Calculations on the reaction Si2Cl6* → 2 SiCl3* on Si-terminated CoSi2(111) precovered with 0.7 iPr-dad per nm² (1.49 nm² cell, iPr-dad: 1,4-diisopropyl-1,4-diazabutadiene) with harmonic transition-state theory on r²SCAN+rVV10//rev-vdW-DF2 (remark: the same calculation in rev-vdW-DF2 missed its lab check on clean surfaces' barriers; only an estimate, as no saddle converged; may be too fast, as any rise to the separated fragments isn't counted) yield a 200 °C forward rate constant, log10(k/s⁻¹) of -1.7, a 300 °C forward rate constant, log10(k/s⁻¹) of 0.8, a 400 °C forward rate constant, log10(k/s⁻¹) of 2.5 and a log10 of the reactive sticking coefficient at 300 °C, neglecting site blocking by the layer of -10.4.
With rev-vdW-DF2, we obtain for the band of the bend of OH bonded to Ta (one mode per cell) at the reacting site after the step Ta-O-H* + HfCl4 → Ta-O-HfCl3* + HCl (earlier: TaCl5 binds at O-H and loses Cl as HCl, then H2O replaces the grafted group's Cl with OH, releasing HCl (four times)) on α-cristobalite SiO2(101) with 4.9 single silanols per nm² (1.6 nm² cell) (remark: such values missed their lab check in r2SCAN+rVV10; the product may have lower forms) an ω$_{harm}$ of 503 cm⁻¹.